{"formula": "Cu3PS4", "sg": "I-42m, tetragonal", "xc": "r²SCAN", "largest Pockels coefficient [pm/V]": 1.58, "largest n3r [pm/V]": 43.4, "largest n3r over the permittivity along the field [pm/V]": 4.04}
{"formula": "Ir2CaSi2", "sg": "I4/mmm, tetragonal", "xc": "PBEsol+SOC", "plasma energy [eV]": 4.3, "root mean square Fermi speed [×10⁶ m/s]": 0.66, "states of both spins at Fermi level [per eV per atom]": 0.28, "electron phonon coupling lambda": 0.21, "transport electron phonon coupling": 0.22, "phonon energy below which half of the transport coupling lies [meV]": 19}
{"formula": "tetragonal ZrO2", "xc": "r²SCAN", "thermal expansion at 300 K (a) [ppm/K]": 9.0, "thermal expansion at 300 K (b) [ppm/K]": 9.0, "thermal expansion at 300 K (c) [ppm/K]": 14.0, "measured": "linear thermal expansion coefficient 10.5 10⁻⁶/K (tetragonal, 273 to 1273 K), linear thermal expansion coefficient 11.4 10⁻⁶/K (tetragonal, along c, yttria-stabilised)"}
{"formula": "green phase CuY2BaO5", "case": "for T = 600 K", "xc": "r²SCAN", "frequency below which heat is carried (50%) [cm-1]": 56, "frequency below which heat is carried (90%) [cm-1]": 210}
{"formula": "double perovskite Sr2AlTaO6", "sg": "Fm-3m", "xc": "r²SCAN", "static permittivity": 23.3, "measured": "static permittivity 12"}
{"formula": "Sr2GaTaO6", "sg": "I4/m", "case": "holes", "xc": "r²SCAN+SOC", "highest power factor over relaxation time (300 K) [×10¹⁰ W/(m K² s)]": 30, "highest power factor over relaxation time (600 K) [×10¹⁰ W/(m K² s)]": 59, "highest power factor over relaxation time (900 K) [×10¹⁰ W/(m K² s)]": 74}
{"formula": "W2GdRbO8", "sg": "C2/c, monoclinic", "xc": "r²SCAN and HSE06", "highest polar longitudinal frequency [cm-1]": 943}
{"formula": "ordered Ba0.5Sr1.5Ge", "sg": "Pmc21, orthorhombic", "case": "for T = 600 K", "xc": "r²SCAN", "frequency below which heat is carried (50%) [cm-1]": 32, "frequency below which heat is carried (90%) [cm-1]": 108}
{"formula": "PtY2CaO6", "sg": "P21/c, monoclinic", "xc": "r²SCAN", "remark": "without LO-TO splitting", "top optical phonon [cm⁻¹]": 666}
{"formula": "CsCl-type RhMg", "sg": "Pm-3m, cubic", "xc": "r²SCAN", "phonon energy below which half of the resistivity at 77 K lies [meV]": 13}
{"formula": "NaGeSbO5", "sg": "C2/c, monoclinic", "case": "for T = 300 K", "xc": "r²SCAN", "frequency below which heat is carried (50%) [cm-1]": 57, "frequency below which heat is carried (90%) [cm-1]": 264}
{"formula": "BaGeSe2", "sg": "Pmc21, orthorhombic", "xc": "r²SCAN+rVV10", "mean on site force constant (Ba) [N/m]": 80, "mean on site force constant (Ge) [N/m]": 100, "mean on site force constant (Se) [N/m]": 83}
{"formula": "PdSe2", "sg": "C2/c", "xc": "r²SCAN", "rms displacement at 298 K (Pd, a) [Å]": 0.085, "rms displacement at 298 K (Pd, b) [Å]": 0.099, "rms displacement at 298 K (Pd, c) [Å]": 0.080, "rms displacement at 298 K (Se, a) [Å]": 0.091, "rms displacement at 298 K (Se, b) [Å]": 0.103, "rms displacement at 298 K (Se, c) [Å]": 0.085}
{"formula": "AgTaTeO6", "sg": "P-31c", "case": "at 300 K", "xc": "r²SCAN", "lattice thermal conductivity within one 100 nm grain (a) [W/(m K)]": 2.6, "lattice thermal conductivity within one 100 nm grain (b) [W/(m K)]": 2.6, "lattice thermal conductivity within one 100 nm grain (c) [W/(m K)]": 0.67}
{"formula": "ScNaAs2O7", "sg": "C2, monoclinic", "xc": "r²SCAN", "remark": "without LO-TO splitting", "top optical phonon [cm⁻¹]": 918}
{"formula": "LiInF4", "sg": "Pbcn", "case": "at 300 K", "xc": "r²SCAN", "frequency below which heat is carried (50%) [cm-1]": 62, "frequency below which heat is carried (90%) [cm-1]": 182}
{"formula": "LaLiGe2", "sg": "Pnma, orthorhombic", "xc": "HSE06+SOC", "undoped conductivity over relaxation time (300 K) [×10¹⁸ per Ω m s]": 89, "undoped conductivity over relaxation time (600 K) [×10¹⁸ per Ω m s]": 90, "undoped conductivity over relaxation time (900 K) [×10¹⁸ per Ω m s]": 92}
{"formula": "SnPtS4", "sg": "P2/m, monoclinic", "xc": "HSE06+SOC", "undoped Seebeck coefficient (900 K) [μV/K]": -154}
{"formula": "Sr5O13As3", "sg": "P63/m, hexagonal", "xc": "r²SCAN and HSE06", "electronic permittivity": 2.80, "ionic permittivity": 6.59, "refractive index": 1.67, "birefringence": 0.016, "reflectance below the gap": 0.063, "electronic polarisability [Å³ per formula unit]": 29.1}
{"formula": "SrS3", "sg": "P-421m", "case": "electrons", "xc": "r²SCAN+SOC", "Seebeck coefficient at 300 K (doping 1e+18 per cm³) [μV/K]": -528, "Seebeck coefficient at 300 K (doping 1e+19 per cm³) [μV/K]": -332, "Seebeck coefficient at 300 K (doping 1e+20 per cm³) [μV/K]": -162, "Seebeck coefficient at 300 K (doping 1e+21 per cm³) [μV/K]": -79}
{"formula": "AlCuP2S6", "sg": "R3, rhombohedral", "xc": "r²SCAN and r²SCAN+rVV10", "static permittivity": 9.0}
{"formula": "NaMnP", "sg": "P4/nmm", "case": "at 300 K", "xc": "r²SCAN", "median speed (heat carriers along the best direction) [km/s]": 2.4, "median lifetime (heat carriers along the best direction) [ps]": 8.6}
{"formula": "Be2Sm2GeO7", "sg": "P-421m, tetragonal", "xc": "r²SCAN", "mean phonon frequency (Sm) [cm-1]": 141, "mean phonon frequency (Be) [cm-1]": 676, "mean phonon frequency (Ge) [cm-1]": 312, "mean phonon frequency (O) [cm-1]": 473}
{"formula": "Bi2GeSe4", "sg": "R3m, rhombohedral", "case": "CB electrons", "xc": "r²SCAN+SOC", "remark": "The undoped crystal's own electrons and holes change the coefficient by 10 μV/K or more up to 10¹⁹ per cm³ at 300 K, up to 10²⁰ at 600 K and up to 10²⁰ at 900 K, and the second set's often at heavier doping and lower temperature too. Those values, of which some even have their sign reversed, hang on the overlap, and on giving electrons and holes the same relaxation time. r2SCAN can close a real gap. HSE06 gives these bands a gap of 0.03 eV", "Seebeck coefficient at 600 K (doping 1e+18 per cm³) [μV/K]": 21, "Seebeck coefficient at 600 K (doping 1e+19 per cm³) [μV/K]": 8, "Seebeck coefficient at 600 K (doping 1e+20 per cm³) [μV/K]": -79, "Seebeck coefficient at 600 K (doping 1e+21 per cm³) [μV/K]": -74}